Computed values

[HSE06 on r2SCAN geometries] a-InGaZnO (In:Ga:Zn = 3:2:1), O atom (bonded to 3 In and 1 Zn; 3.38 Å from the defect) at an O vacancy (charge 0; the missing O was bonded to 1 In, 1 Ga and 2 Zn; nearest metals In at 1.7 Å, Zn at 1.9 Å, Zn at 2.2 Å, Ga at 2.6 Å and In at 3.6 Å) (remark: such values missed their lab check; a learned potential made the glass; includes a lasting rearrangement of the glass): nuclear quadrupole coupling constant C_Q of ¹⁷O = -2.81 MHz
[HSE06 on r2SCAN geometries] amorphous oxide of Ga and Zn in the atomic ratio 2:1, O atom (bonded to 2 Ga and 1 Zn at 1.85 to 2.05 Å), defect-free, melt-quenched sample 3 (remark: such values missed their lab check; a learned potential made the glass; the sign means little, as η is near 1): nuclear quadrupole coupling constant C_Q of ¹⁷O = -4.91 MHz
[LAK on r2SCAN geometries] amorphous Ga-Zn oxide (Ga:Zn = 5:1), O atom (bonded to 3 Ga; 2.82 Å from the defect) at interstitial H (charge -1; as H on metal; nearest metals Ga at 1.6 Å, Zn at 2.2 Å, Zn at 2.8 Å, Ga at 2.9 Å and Ga at 3.0 Å) (remark: such values missed their lab check; a learned potential made the glass; usually not the lowest form at this charge): nuclear quadrupole coupling constant C_Q of ¹⁷O = 5.43 MHz
[HSE06 on r2SCAN geometries] amorphous In-Zn oxide (In:Zn = 5:1), O atom (bonded to 4 In; 3.19 Å from the defect) at an O vacancy with one H 3.7 Å away (charge -1; as H on metal; the missing O was bonded to 3 In; the metals nearest to the vacant site are In at 1.9 Å, In at 2.0 Å, In at 2.4 Å, In at 2.7 Å and Zn at 4.0 Å) (remark: such values missed their lab check; a learned potential made the glass; the structure isn't a minimum in HSE06; it may ionize in a larger cell; metals trap two of the electrons, and in HSE06 such forms are almost never as stable as charge +1; the sign means little, as η is near 1): nuclear quadrupole coupling constant C_Q of ¹⁷O = -2.31 MHz
[HSE06 on r2SCAN geometries] amorphous oxide of In and Zn in the atomic ratio 1:2, O atom (bonded to 2 In and 2 Zn; to 2 In and 3 Zn without the defect; 3.20 Å from the defect) at an O vacancy holding one H (charge +1; as H on metal; the missing O was bonded to 2 In and 2 Zn; nearest metals Zn at 1.9 Å, In at 2.0 Å, Zn at 2.3 Å, In at 2.4 Å and Zn at 3.3 Å) (remark: such values missed their lab check; a learned potential made the glass): nuclear quadrupole coupling constant C_Q of ¹⁷O = 3.00 MHz
[LAK on r2SCAN geometries] amorphous oxide of Ga and Zn in the atomic ratio 1:1, O atom (bonded to 1 Ga and 2 Zn; 3.31 Å from the defect) at an O vacancy (charge 0; the missing O was bonded to 4 Zn; nearest metals Zn at 1.8 Å, Zn at 1.8 Å, Zn at 1.9 Å, Zn at 3.0 Å and Ga at 3.3 Å) (remark: such values missed their lab check; a learned potential made the glass; the sign means little, as η is near 1): nuclear quadrupole coupling constant C_Q of ¹⁷O = -3.37 MHz
[r2SCAN] amorphous oxide of Ga and Zn in the atomic ratio 1:2, O atom (bonded to 5 Zn; to 4 Zn without the defect; 2.90 Å from the defect) at interstitial H (charge -1; as H on metal; nearest metals Zn at 1.6 Å, Zn at 2.0 Å, Zn at 2.4 Å, Ga at 2.5 Å and Ga at 2.9 Å) (remark: such values missed their lab check; a learned potential made the glass; usually not the lowest form at this charge; includes a lasting rearrangement of the glass): nuclear quadrupole coupling constant C_Q of ¹⁷O = -1.07 MHz, quadrupolar asymmetry = 0.84
[HSE06 on r2SCAN geometries] amorphous In-Ga oxide (In:Ga = 2:1), O atom (bonded to 3 In and 1 Ga at 1.90 to 2.52 Å), defect-free, quenched sample 7 (remark: such values missed their lab check; a learned potential made the glass; the sign means little, as η is near 1): nuclear quadrupole coupling constant C_Q of ¹⁷O = 3.33 MHz